Calculated properties

- an isolated pair of neutral F and Sc atoms, lowest electronic state found, classical scattering by the repulsive part of the potential, by centre-of-mass energy: scalar-relativistic MP2 (remark: not checked against measurements) MTCS at 100 eV 2.19 Å², MTCS at 300 eV 1.27 Å², MTCS at 1000 eV 0.612 Å², MTCS at 3000 eV 0.249 Å²